Task: estimate the r2SCAN meta-GGA result for CaAu2 (P6/mmm).
Answer: E_f -0.75 eV atom⁻¹

Q: What does r2SCAN meta-GGA give for HfZrTiNi2Pd2As4 (Pm)?
A: The E_f is -0.82 eV atom⁻¹.